Calculated properties

Formula, Symmetry, Case, Method, Remark, E_vac − E_VBM [eV], experimental value
boron monoarsenide, P6_3/mmc, "two-dimensional (2D) nanosheet, 1-layer-thick film", HSE06, -, 5.20, -
AlN, -, "(11-20) film, about 11 Å thick, with Ga for the outermost Al", PBEsol, -, 6.11, -
BPC2, P2221, "(110) surface, 5.7 Å film", HSE06@PBE, -, 4.72, -
ordered W0.5Mo0.5S2, C2/m, "two-dimensional (2D) nanosheet, 2 ML", HSE06, -, 5.78, -
ordered Mg0.5Zn0.5Cl2, C2/m, "two-dimensional (2D) nanosheet, 1-layer-thick film", LDA, -, 8.09, -
WZ indium monophosphide, -, "(10-10) face, film thickness 3.6 Å", PBE, -, 5.30, InP (F-43m): ionisation energy = 5.7 eV (photoemission threshold)
GaAl2As3, P3m1, "(11-20) face, film thickness 4.0 Å", LDA, -, 5.55, -
ordered Si0.5Ge0.5, Pmma, "(001) face, 11.2-Å-thick slab passivated with hydrogen", vdW-DF2, -, 5.19, -
tungsten(IV) oxide, -, two-dimensional (2D) nanosheet, PBE, -, 6.31, -
elemental silicon, -, "(111) face, 9.4-Å-thick slab passivated with hydrogen", r²SCAN, -, 4.98, -
InBP2, P3m1, "(11-20) surface, 7.2 Å film", r²SCAN, -, 5.02, -
InAl4P3As2, Cm, "(010) face, film thickness 8.0 Å", PBE+D3(BJ), -, 5.48, -
AsGaSe2Te, Cm, "sheet, 1 layer", HSE06, doubtful, 5.56, -
ordered Mg0.25Cd0.75Te, R3m, "(11-20) face, film thickness 11.5 Å", LDA, -, 5.47, -
indium monoiodide, Cmcm, "(010) face, film thickness 6.2 Å", LDA, -, 4.77, -
Ga4TeSeS2, Cm, "two-dimensional (2D) nanosheet, 1-layer-thick film", MS2, doubtful, 5.68, -